DFT results

With r2SCAN meta-GGA, we obtain for the silver manganese telluride AgMnTe2 [Cm] a unit-cell edge length a of 7.118 Å, a b-axis length of 4.231 Å, a lattice constant c of 7.482 Å, a D_calc of 6.405 g/cm3, an avg. NN distance rNN of 2.738 Å and a lattice angle β of the conventional cell of 105.9 degrees.
With PET-OMat-S (machine-learned potential), we obtain for MoCo3Si5 [P3m1] a C44 of 80.70 GPa, a Poisson's ratio νH in the Hill approximation of 0.290, a vL (polycrystal) of 6.787 km s⁻¹, a polycrystalline transverse sound velocity of 3.694 km s⁻¹ and a ΘD (elastic) of 517.2 K.